First-principles data

## Ni2Al3 (space group P-3m1), interstitial O, most stable site, O next to 4 Al, host Ni displaced off the lattice sites, O taken from H2O with release of H2
r²SCAN results
remark: not checked against measurements
solution energy (without zero-point energy): -0.09 eV
solution energy (with zero-point energy): -0.32 eV

## phosphosilicate glass with one P to eight Si (modelled as Si32P4O74), one Ar atom, at one cell's lowest site, centred 3.02 Å from the nearest atom of the undisturbed glass, closest contact Ar to O 3.16 Å
PBE0-D3(BJ) on r²SCAN+rVV10 geometries results
remark: not checked against measurements; the glass is a bond-switching model
solution energy (from the free gas, negative if bound): -0.18 eV

## interstitial Ir in amorphous Pd78Cu6Si16, largest interstitial voids as initial sites, relaxed, arithmetic mean over sites
r²SCAN results
remark: not checked against measurements; a learned potential made the glass
solution energy (against bulk Ir): 1.14 eV
solution energy at the easiest hop's saddle (against bulk Ir): 2.10 eV

## NiSi (space group Pnma), interstitial Au
optB86b-vdW on r²SCAN geometries results
remark: not checked against measurements; it pushes an atom of Ni off its site
solution energy (against bulk Au): 2.17 eV

## Mo (space group Im-3m, cubic), bound vacancy–oxygen pair, O coordinated by 5 Mo, vacancy formation energy included, O referenced to gas-phase O2
r²SCAN+rVV10 on rescaled r²SCAN geometries results
remark: not checked against measurements
solution energy (without zero-point energy): 0.12 eV
solution energy (with zero-point energy from r2SCAN): 0.15 eV

## an extra Ru atom in amorphous Ru70Ta30, relaxed from the largest voids, mean over sites
r²SCAN results
remark: not checked against measurements; a learned potential made the glass
solution energy (against bulk Ru): 0.16 eV

## added copper atom in amorphous SiO2 of low density, charge state q = +2, electron chemical potential at midgap, average over the cells' most stable sites
DD-PBE0 on r²SCAN geometries results
remark: not checked against measurements; the glass is a bond-switching model
solution energy (against a free Cu atom): -0.02 eV

## Si30C10O55H30 supercell representing OSG (SiCOH) with 1 terminal methyl per 3 Si, one H2O molecule, lowest-energy site in one cell, centered 2.31 Å from the nearest atom of the pristine glass, shortest contact H–O 1.99 Å
r²SCAN+rVV10 results
remark: not checked against measurements; the glass is a bond-switching model
solution energy (from the free gas, negative if bound): -0.47 eV
zero-point correction to the solution energy: 0.08 eV

## NiAl intermetallic (space group Pm-3m, cubic), Hf replacing Ni, Δμi ≤ 0 and vacancy E_f ≥ 0 as the only bounds on the rich limits, no limits from other compounds
optB86b-vdW on r²SCAN geometries results
remark: not checked against measurements
solution energy (Ni-rich, Hf from bulk Hf): 2.73 eV
solution energy (Al-rich, Hf from bulk Hf): 1.67 eV

## Si28B6P4O75 glass (a borophosphosilicate with Si, B and P in the atomic proportions 14:3:2), one triplet O2 molecule, deepest energy well in a single cell, centered 2.84 Å from the closest atom of the undisturbed matrix, with a closest O–O contact of 2.87 Å
PBE0-D3(BJ) on r²SCAN+rVV10 geometries results
remark: not checked against measurements; the glass is a bond-switching model; the search can miss sites where the gas takes an electron or reacts
solution energy (from the free gas, negative if bound): -0.14 eV

## interstitial Bi in organosilicate glass (SiCOH) with a CH3/Si ratio of 2/3, for q = 0, averaged over cells with only the lowest-energy site of each counted
DD-PBE0 on r²SCAN geometries results
remark: not checked against measurements; the glass is a bond-switching model
solution energy (against a free Bi atom): 0.30 eV

## interstitial Na in amorphous Si4O5N2, charge state q = +1, electron chemical potential at midgap, average over the cells' most stable sites
HSE06 on r²SCAN geometries results
remark: not checked against measurements; a learned potential made the glass
solution energy (against a free Na atom): -2.53 eV

## an extra In atom in hydrogenated amorphous silicon nitride (SiN:H) with 20% H, charge 0, mean over cells' lowest sites
PBEsol on r²SCAN geometries results
remark: not checked against measurements; the glass is a bond-switching model; the guest binds to a flaw of the glass in some cells
solution energy (against bulk In): 1.87 eV
solution energy (against a free In atom): -0.86 eV

## Al3Sc intermetallic (space group Pm-3m, cubic), I interstitial, most stable site, I takes a site of Al and pushes that atom out, I next to 10 Al and 4 Sc, host Al displaced off the lattice sites, I taken from HI with release of H2
r²SCAN results
remark: not checked against measurements; the small cell strains the interstitial, raising its energy
solution energy (without zero-point energy): 5.62 eV
solution energy (with zero-point energy): 5.64 eV

## titanium nitride Ti2N (space group P42/mnm, tetragonal), Au replacing Ti
optB86b-vdW on r²SCAN geometries results
remark: not checked against measurements
solution energy (against bulk Au and bulk Ti): 3.93 eV

## ruthenium interstitial in amorphous SiBCN with 8% hydrogen, charge state q = +2, electron chemical potential at midgap, average over the cells' most stable sites
r²SCAN results
remark: not checked against measurements; the glass is a bond-switching model; the guest binds to a flaw of the glass in some cells; the glass settled further in some cells
solution energy (against bulk Ru): 2.40 eV
solution energy (against a free Ru atom): -3.87 eV

## Si36N22C28H54 model of a-SiCN:H at 39 at% H, one HCl molecule, deepest energy well in a single cell, centered 2.69 Å from the closest atom of the undisturbed matrix, with a closest H–H contact of 1.48 Å
rev-vdW-DF2 on r²SCAN+rVV10 geometries results
remark: not checked against measurements; the glass is a bond-switching model; for the intact gas, which may also react with the glass
solution energy (from the free gas, negative if bound): -0.48 eV

## tantalum nitride Ta2N (space group P-31m, trigonal), H interstitial, preferred site, H chemical potential from H2(g)
r²SCAN+rVV10 on rescaled r²SCAN geometries results
remark: not checked against measurements
solution energy (without zero-point energy): 0.24 eV
solution energy (with zero-point energy from r2SCAN): 0.23 eV

## SiOCN glass (H atomic fraction 11%, model stoichiometry Si40O40N18C10H14), one triplet O2 molecule, lowest-energy site in one cell, centered 2.95 Å from the nearest atom of the pristine glass, shortest contact O–H 2.54 Å
PBE0-D3(BJ) on r²SCAN+rVV10 geometries results
remark: not checked against measurements; the glass is a bond-switching model; the search can miss sites where the gas takes an electron or reacts
solution energy (from the free gas, negative if bound): -0.23 eV

## titanium aluminum nitride Ti2AlN (space group P63/mmc, hexagonal), Ru replacing Ti
optB86b-vdW on r²SCAN geometries results
remark: not checked against measurements
solution energy (against bulk Ru and bulk Ti): 2.20 eV

## Y interstitial in hydrogenated amorphous silicon nitride (a-SiN:H, 20 at.% H), charge state q = +3, electron chemical potential at midgap, average over the cells' most stable sites
r²SCAN results
remark: not checked against measurements; the glass is a bond-switching model
solution energy (against bulk Y): 0.06 eV
solution energy (against a free Y atom): -4.05 eV

## Ir (space group Fm-3m, cubic), C interstitial, most favorable C site, 6-fold coordinated by Ir, μ_C = μ(diamond)
r²SCAN+rVV10 on rescaled r²SCAN geometries results
remark: the same calculation in r2SCAN missed its lab check on heats of solution
solution energy (without zero-point energy): 2.82 eV

## interstitial Au in amorphous As2Se3, charge state q = +3, electron chemical potential at midgap, average over the cells' most stable sites
HSE06 on r²SCAN geometries results
remark: not checked against measurements; a learned potential made the glass; the guest binds to a flaw of the glass in some cells
solution energy (against a free Au atom): -0.98 eV

## tantalum carbide TaC (space group Fm-3m, cubic), Ge replacing C
PBEsol on r²SCAN geometries results
remark: not checked against measurements
solution energy (against bulk Ge and diamond): 4.29 eV